{"formula": "the gas-phase reaction PH2(hmds) → PH2 + hmds", "case": "hmds: bis(trimethylsilyl)amido", "xc": "ωB97M-V//PBE0-D3(BJ)", "remark": "not checked against measurements", "reaction enthalpy for bond cleavage at 298 K [kJ/mol]": 340.0, "ΔG_rxn at 298 K and 1 bar [kJ/mol]": 283, "ΔG_rxn at 500 K and 1 bar [kJ/mol]": 244, "ΔG_rxn at 700 K and 1 bar [kJ/mol]": 207}
{"formula": "clean Si(001)-2×1", "case": "reaction SiH3CH3(g) → SiH2CH3* + H* (dissociative adsorption; SiH2CH3 goes to the Si atom and H to the Ga atom) at the two atoms of one dimer (bare Si and bare Ga), 2.36 nm² cell", "xc": "r2SCAN+rVV10", "difference in zero-point energy between the transition state and the adsorbed state [eV]": -0.05, "zero-point energy correction to the transition-state energy relative to the separated reactants [eV]": -0.02, "ZPE correction to the adsorption energy of the unreacted adsorbed state [eV]": 0.03, "ZPE(product) − ZPE(separated reactants) [eV]": 0.00}
{"formula": "wurtzite AlN", "sg": "P63mc", "case": "interstitial Fe, charge +1, 3 unpaired electrons", "xc": "DFT-PBEsol", "interatomic distance r between Fe and its 4th–6th closest N atoms [Å]": 2.42, "radial spring constant between iron and the 4th to 6th closest nitrogen atoms [eV/Å²]": 0.4}
{"formula": "Si(111), with one H on each top Si atom", "case": "etch step (*Si)2SiF2 + H2O2(g) → (*Si)SiF2(OH) + *Si(OH) (H2O2 breaking the Si-Si back bond; once the site has reacted with 1 HF), 1.15 nm² cell", "xc": "ωB97M-V//r2SCAN+rVV10", "remark": "not checked against measurements", "reaction energy with the separated reactants as the zero of energy [eV]": -4.93}
{"formula": "the gas-phase dissociative electron attachment e⁻ + SnMe2(iPr) → SnMe2⁻ + iPr", "xc": "r2SCAN-D4//ωB97X-D3(BJ)", "remark": "not checked against measurements", "thermochemical reaction threshold ΔE(0 K) [eV]": 0.36}
{"formula": "an isolated pair of neutral Al atoms", "case": "lowest electronic state found, relative to the separate atoms", "xc": "scalar-relativistic MP2", "remark": "not checked against measurements", "E_int at R = 0.8 Å [eV]": 105.5, "E_int at R = 0.9 Å [eV]": 68.63, "E_int at R = 1 Å [eV]": 46.92, "E_int at R = 1.1 Å [eV]": 33.34, "E_int at R = 1.2 Å [eV]": 24.29, "E_int at R = 1.3 Å [eV]": 17.72}
{"formula": "P-doped Σ7 (321)[-111] symmetric tilt grain boundary in fcc Rh", "case": "solute concentration at the boundary of 1 atom/0.81 nm²", "xc": "DFT-r2SCAN", "remark": "only its sign was checked against measurements; the host has moments that may be an artifact", "change in Griffith work of interfacial separation per solute atom (Rice-Wang, negative if embrittling), solute kept at the site where cleavage finds it [eV]": -0.86, "change in the Griffith work of interfacial separation due to the solute (solute left at the site where cleavage finds it) [J m⁻²]": -0.17}
{"formula": "Mo3Al", "sg": "Pm-3n", "case": "off-center H on Al's site", "xc": "LAK + defect scattering theory", "remark": "not checked against measurements", "dilute-limit defect resistivity per at.% [μΩ cm per at.%]": 6.04}
{"formula": "La impurity replacing Hf at the 180° DW on (010) in the polar o-phase (Pca2_1) of HfO2", "case": "locally Pbca wall with tetragonal-mode reversal but no polar-layer shift, one q = -1 defect per 53 Å² of wall, located at (0, 0, 0) in the non-polar parent cell", "xc": "r2SCAN on r2SCAN+rVV10 geometries", "remark": "not checked against measurements; uncorrected for its images' field, which can attract the wall", "E_bind (defect–wall, positive when attractive) [eV]": 0.082, "absolute difference in defect energy between the two domains [eV]": 0.000}
{"formula": "amorphous Si3N4 with 4.3 NH2 and 4.3 NH per nm²", "case": "reaction N-H* + Hf(NMe2)4 → N-Hf(NMe2)3* + HNMe2 (Hf(NMe2)4 = tetrakis(dimethylamido)hafnium) at a full inhibitor layer of pivalic acid (bound by tBuCOOH + NH2* → C5H9O2* + NH3; 3.4 per nm²), 1.16 nm² cell", "xc": "optB88-vdW//r2SCAN+rVV10", "remark": "not checked against measurements; from a constrained structure, not a true saddle; its edge-sharing tetrahedra may be unusually reactive; one patch of a glass that a learned potential made; the slab has a lower form", "E_TS relative to the separated reactants [eV]": 8.90, "activation barrier relative to the adsorbed state [eV]": 9.78, "transition-state energy difference between the inhibited and uninhibited surfaces (inhibited − uninhibited, each at its best site) [eV]": 9.83}
{"formula": "pristine C54 TiSi2(001)", "case": "Si atom (in C8H21N2Si; bonded to H and 2 N, and to Si of the surface) of reacted SiH2(NHtBu)2 (split into C8H21N2Si (on Si and Ti) and H (on Si)), θ = 0.64 nm⁻²", "xc": "PBEsol ΔSCF on r2SCAN+rVV10 geometries", "remark": "its lab check passed, but had no case like this; the thin slab distorts; the surface is metastable, as it has a lower form; other products may be lower", "silicon 2p3/2 electron binding energy below the Fermi level after calibration against a single experimental peak [eV]": 101.16, "Si 2p3/2 CLS relative to the substrate component [eV]": 2.00}
{"formula": "Pb2ZrTiO6", "sg": "R3m", "case": "interstitial N", "xc": "DFT-HSE06", "remark": "a lower state may be missing; the guest may have taken a host atom's site; the host's gap is unsure; this method missed its lab check", "ε(−1/−3) − E_v [eV]": 2.58, "E_c − ε(−1/−3) [eV]": 1.35}
{"formula": "electron-impact ion-pair formation from gas-phase MoH6 giving rearranged MoH5⁺ and H⁻", "xc": "r2SCAN-D4//ωB97X-D3(BJ)", "remark": "not checked against measurements", "thermochemical reaction threshold ΔE(0 K) [eV]": 9.55}
{"formula": "gas-phase reaction TaF4(OiPr) → TaF4(OH) + propene", "xc": "r2SCAN-D4//PBE0-D3(BJ)", "remark": "not checked against measurements", "single-step barrier height in enthalpy at 298 K [kJ/mol]": 168.0}
{"formula": "gas-phase dissociative electron attachment e⁻ + BH3(NMe3) → BH2(NMe3) + H⁻", "xc": "r2SCAN-D4//ωB97X-D3(BJ)", "remark": "not checked against measurements", "thermochemical reaction threshold ΔE(0 K) [eV]": 3.43}
{"formula": "amorphous gallium zinc oxide with an atomic Ga:Zn ratio of 5:1", "case": "Ga atom (neighbours O at 1.81, 1.82, 1.83 and 1.92 Å; nearest metal Ga at 2.87 Å; 3.07 Å from the defect) at an O vacancy (charge +1; the missing O was bonded to 2 Ga and 1 Zn; nearest metals Ga at 1.9 Å, Ga at 1.9 Å, Zn at 2.6 Å, Ga at 3.1 Å and Ga at 3.3 Å)", "xc": "DFT-r2SCAN", "remark": "a learned potential made the glass; this form is never the stable one in HSE06", "atomic s spin population ρ_s in the PAW sphere [electrons]": -0.002, "p-projected spin density integrated over the atomic PAW sphere [electrons]": -0.003, "net spin of d character in the atom's projector augmented-wave sphere [electrons]": 0.000}
{"formula": "CH3CH2C(O)CCCHCHCH* on Mo(321)", "xc": "r2SCAN+rVV10//rev-vdW-DF2", "remark": "the same calculation in rev-vdW-DF2 missed its lab check", "formation energy w.r.t. CH4(g) + H2O(g) + H2(g) [eV]": 5.53}
{"formula": "gas-phase reaction Ga(dmae)3 → Ga(dmae)2 + dmae", "case": "dmae: 2-dimethylaminoethoxo", "xc": "a collision-limit estimate on ωB97M(2)//PBE0-D3(BJ)", "remark": "not checked against measurements", "log10(k∞,max/s⁻¹) at 200 °C": -24.1, "log10(k∞,max/s⁻¹) at 300 °C": -16.2, "log10(k∞,max/s⁻¹) at 400 °C": -10.6}
{"formula": "aqueous cleavage of the Si-H bond of Si(OSiH3)3-H (a cluster model of silicon's native oxide) by acid hydrolysis with H3O⁺", "case": "3 extra explicit H2O, [etchant] = 1 M, associative pathway", "xc": "PBE0-D3(BJ)/SMD//B3LYP-D4", "remark": "this method missed its lab check; probably too high, as the hydronium must stay beside the bond", "ΔG of the reactant complex vs. separated reactants (25 °C) [kJ/mol]": 37.0, "free energy of the Si–O bond-forming transition state TS1 relative to the isolated reactants at 25 °C [kJ/mol]": 100.3, "ΔG(INT) vs. separated reactants (adduct, 25 °C) [kJ/mol]": 96.7, "relative Gibbs free energy of transition state 2 at 25 °C (Si–H bond cleavage plus 2 H transfers, separated reactants = 0) [kJ/mol]": 132.0, "free energy of the product complex with respect to the isolated reactants at 25 °C [kJ/mol]": -34.2}
{"formula": "molybdenite (molybdenum(IV) sulfide)", "sg": "P63/mmc", "case": "phosphorus in an interstitial position (P_i), optimal growth conditions for doping, P at 0 eV on a chemical-potential scale where the pure element is 0", "xc": "r2SCAN+rVV10 with HSE06 band edges + a hydrogenic model with r2SCAN's band mass", "remark": "a lower state may be missing; not checked against measurements", "formation energy at the VBM for charge state 0 [eV]": 3.54}
{"formula": "F2 adsorbed on H-terminated 4H-SiC(0001), with one H on each top Si atom", "case": "undissociated, 1.02 molecules/nm²", "xc": "r2SCAN+rVV10", "remark": "at best metastable, as a reacted form is lower in r2SCAN+rVV10", "E_def(surface) [eV]": 0.00, "E(adsorbate in adsorbed geometry) − E(relaxed free adsorbate) [eV]": 0.00, "interaction energy of adsorbate and substrate frozen in their adsorbed geometries [eV]": -0.09, "nonlocal vdW term of the adsorption energy [eV]": -0.06, "change in zero-point vibrational energy on adsorption [eV]": 0.01, "harmonic wavenumber of the highest-frequency adsorbate mode [cm^-1]": 1018}
{"formula": "an O vacancy near the interface of GeO2 on Ge(001)", "case": "0.8 Å into the Ge from interface 2, at a site bonded to 2 Ge", "xc": "DFT-HSE06", "remark": "one site in one model", "integrated spin density in charge state -2 [μ_B]": 0.00, "shortest Ge-Ge distance across the vacancy in charge state -2 [Å]": 2.83}
{"formula": "MoSi2", "sg": "I4/mmm", "case": "randomly placed Si vacancies, 3.2 per 100 lattice sites, or 5% of the Si sites", "xc": "DFT-PBEsol", "g(E_F), electronic density of states per atom at the Fermi level [states/(eV atom)]": 0.45}
{"formula": "GaN", "sg": "P63mc", "case": "wurtzite structure, in compression along [2-1-10], other stresses relaxed", "xc": "DFT-r2SCAN", "remark": "past the first instability in r2SCAN", "deformation energy (16% compressive strain) [meV atom⁻¹]": 365.8, "deformation energy (18% compressive strain) [meV atom⁻¹]": 482.8, "deformation energy (20% compressive strain) [meV atom⁻¹]": 623.2, "deformation energy (22% compressive strain) [meV atom⁻¹]": 790.0, "deformation energy (24% compressive strain) [meV atom⁻¹]": 987.2, "deformation energy (26% compressive strain) [meV atom⁻¹]": 1218.0}